First-principles data

Compound	Space group	Functional	Result
W2MoO9	Cmmm	PET-OMat-S (machine-learned potential)	shear modulus (Hill average) 107.4 GPa; Young's modulus (Hill average) 264.3 GPa
NaMgPt4	P-6	SevenNet-0 (machine-learned potential)	shear modulus (Hill average) 30.59 GPa; Young's modulus (Hill average) 85.41 GPa; elastic constant C11 189.8 GPa; elastic constant C12 122.7 GPa; elastic constant C13 100.9 GPa; elastic constant C33 206.2 GPa
GaBPAs	P3m1	PET-MAD-S 1.6 (machine-learned potential)	shear modulus (Hill average) 68.48 GPa; Young's modulus (Hill average) 166.5 GPa; elastic constant C11 175.7 GPa; elastic constant C12 42.17 GPa; elastic constant C13 47.73 GPa; elastic constant C33 268.1 GPa
SnGePb4	P3m1	PET-MAD-S 1.6 (machine-learned potential)	shear modulus (Hill average) 14.49 GPa; Young's modulus (Hill average) 38.51 GPa; elastic constant C11 60.24 GPa; elastic constant C12 28.54 GPa; elastic constant C13 24.39 GPa; elastic constant C33 63.13 GPa
ZrZn3	Pm-3m	SevenNet-0 (machine-learned potential)	shear modulus (Hill average) 37.44 GPa; Young's modulus (Hill average) 100.3 GPa; elastic constant C11 138.6 GPa; elastic constant C12 87.32 GPa; elastic constant C44 48.28 GPa; Poisson's ratio (Hill average) 0.340
GeSi5	P3m1	PET-OMat-S (machine-learned potential)	shear modulus (Hill average) 57.99 GPa; Young's modulus (Hill average) 140.9 GPa; elastic constant C11 168.2 GPa; elastic constant C12 44.71 GPa; elastic constant C13 35.04 GPa; elastic constant C33 175.9 GPa
ZrSe2	P-3m1	DFT-LDA	shear modulus (Hill average) 26.12 GPa; Young's modulus (Hill average) 63.07 GPa; elastic constant C11 117.5 GPa; elastic constant C12 23.64 GPa; elastic constant C13 8.82 GPa; elastic constant C33 44.73 GPa
PtSi5C5Sn	P3m1	SevenNet-l3i5 (machine-learned potential)	shear modulus (Hill average) 74.01 GPa; Young's modulus (Hill average) 195.3 GPa; elastic constant C11 283.3 GPa; elastic constant C12 128.2 GPa; elastic constant C13 101.8 GPa; elastic constant C33 400.3 GPa